DFT-PBEsol predicts that the (010) face of monoclinic InGaAl2P4 in Cm (5.9 Å film) has a surface energy of 0.92 J/m².
DFT-PBE gives the (100) face of tetragonal SrRu2As2 in I4/mmm (6.2 Å film) (remark: doubtful: it includes the strain energy of another functional's geometry) a surface energy of 1.33 J/m².
DFT-PBE gives the (110) face of tetragonal TaNbRu2 in P4/mmm (4.3 Å film) a surface energy of 2.30 J/m².
MACE-MPA-0 (machine-learned potential) predicts that the (100) face of orthorhombic Co2NiSi6 in Immm (5.7 Å film) has a surface energy of 1.48 J/m².
PET-OMat-S (machine-learned potential) predicts that the (001) surface of rutile VO2 in P42/mnm (4.3 Å film) has a surface energy of 1.67 J/m².
SevenNet-0 (machine-learned potential) gives the (100) face of monoclinic Co2GeSi in P2_1 (4.5 Å film) a surface energy of 1.05 J/m².
r2SCAN+D3(BJ)-ATM gives the (110) surface of BSbO4 in I41/amd (4.4 Å film) a surface energy of 1.49 J/m².
DFT-PBE gives the (11-20) surface of CSi3 in P3m1 (10.1 Å film) (remark: doubtful: it includes the strain energy of another functional's geometry) a surface energy of 0.51 J/m².
PET-MAD-S 1.6 (machine-learned potential) gives the (010) face of monoclinic TaVF in Cm (7.6 Å film) a surface energy of 1.87 J/m².
EAM (force field) gives the (010) surface of W3Mo2 in Fmmm (6.7 Å film) a surface energy of 2.41 J/m².
DFT-PBEsol predicts that the (100) surface of TaIrSi2 in Pmn21 (10.3 Å film) (remark: doubtful: it includes the strain energy of another functional's geometry) has a surface energy of 1.57 J/m².
PBEsol+D3(BJ) predicts that the (111) face of cubic LaIn3 in Pm-3m (10.9 Å film) (remark: doubtful: it includes the strain energy of another functional's geometry) has a surface energy of 1.23 J/m².
DFT (r2SCAN) gives the (010) face of orthorhombic HfPtSi2 in Pmc2_1 (20.4 Å film) (remark: doubtful: it includes the strain energy of another functional's geometry) a surface energy of 2.64 J/m².
DFT-PBE predicts that the (11-20) surface of MoRu in P-6m2 (9.7 Å film) has a surface energy of 2.63 J/m².
DFT-PBE gives the (11-20) face of trigonal tin carbide in P3m1 (7.2 Å film) a surface energy of 0.71 J/m².
DFT-PBEsol predicts that the (010) face of orthorhombic Pb3HgSeTe3 in Amm2 (12.1 Å film) has a surface energy of 0.30 J/m².
PBEsol+D3(BJ) gives the (11-20) face of 2H-gallium phosphide (9.7 Å film) (remark: doubtful: it includes the strain energy of another functional's geometry) a surface energy of 1.08 J/m². When GaP (F-43m) is measured, the surface energy is 0.94 J/m² ((110) face, fracture energy, fracture experiments).
DFT-PBE predicts that the (110) surface of Fe2CoNi in P4/mmm (4.1 Å film) has a surface energy of 1.89 J/m².
PET-OMat-S (machine-learned potential) gives the (001) surface of rock-salt CsCl in Fm-3m (13.8 Å film) a surface energy of 0.08 J/m².
MACE-MPA-0 (machine-learned potential) predicts that the (001) face of rutile-type chromium dioxide (5.8 Å film) has a surface energy of 1.25 J/m².
DFT-PBEsol gives the (001) face of orthorhombic AuCuSn2 in Pnnm (6.4 Å film) a surface energy of 0.94 J/m².
DFT-PBEsol gives the (100) face of θ-alumina (5.7 Å film) a surface energy of 0.72 J/m². Measurements on Al2O3 (phase not stated) find a mean surface energy of 0.905 J/m² (polycrystal).
DFT (r2SCAN) gives the (100) face of alpha-potassium bifluoride (8.4 Å film) a surface energy of 0.30 J/m².
DFT-PBEsol predicts that the (010) face of orthorhombic W3Ge2Si4 in Fmm2 (20.6 Å film) has a surface energy of 2.18 J/m².
DFT (LDA) gives the (100) surface of alpha-PbO2-type GeO2 in Pbcn (4.3 Å film) (remark: doubtful: it includes the strain energy of another functional's geometry) a surface energy of 1.61 J/m².
DFT (LDA) gives the (001) face of rock-salt zirconium nitride (9.1 Å film) (remark: doubtful: it includes the strain energy of another functional's geometry) a surface energy of 1.92 J/m².
PET-OMat-S (machine-learned potential) predicts that the (001) face of E-phase TiNiSi (13.9 Å film) has a surface energy of 2.39 J/m².
DFT (r2SCAN) gives the (100) face of orthorhombic silicon carbide in Pmma (9.0 Å film) a surface energy of 1.63 J/m². In the lab, SiC (phase not stated) shows a mean surface energy of 2.8 J/m² (ceramic).
PET-MAD-S 1.6 (machine-learned potential) gives the (11-20) surface of SrCaCu2Sb2 in P-3m1 (6.8 Å film) a surface energy of 0.94 J/m².
PBE+D3(BJ) predicts that the (11-20) surface of Ca2N in R-3m (3.6 Å film) (remark: doubtful: it includes the strain energy of another functional's geometry) has a surface energy of 0.76 J/m².
PET-OMat-S (machine-learned potential) gives the (010) face of monoclinic Ge2BiSbTe5 in Cm (6.1 Å film) a surface energy of 0.05 J/m².
DFT-PBE gives the (110) face of tetragonal InLiO in P4/mmm (8.6 Å film) a surface energy of 0.37 J/m².